{"compound": "4H-SiC", "space_group": "P63mc", "system": "Zr on C's site, 4H polytype, quasi-cubic (k) C site, charge +1, 1 unpaired electron, Zr relaxed off the site, no free-carrier scattering, 1e20 defects/cm³", "method": "r2SCAN + T-matrix and Boltzmann transport", "remark": "this method missed its lab check on dopants that give free carriers; the defect's scattering is probably a little low; leaves out scattering by the defect's spin or reorientation", "in-plane (⊥ c) lattice thermal conductivity at 300 K [W/m-K]": 136, "c-axis lattice thermal conductivity κL at 300 K [W/m-K]": 128}